DFT-r2SCAN run on (010)-oriented Er4CuS3 surface [Cmmm] finished: specific surface energy = 0.84 J/m^2
DFT-r2SCAN run on (310)-oriented HoCu3Fe4O12 surface [Im-3] finished: specific surface energy = 1.38 J/m^2
r2SCAN+U+rVV10 run on (103)-oriented Cu2ZnO4 surface [I41/amd] finished: specific surface energy = 1.14 J/m^2
DFT-r2SCAN run on Ga26SnN27 [Fm-3m], (100) surface finished: specific surface energy = 0.58 J/m^2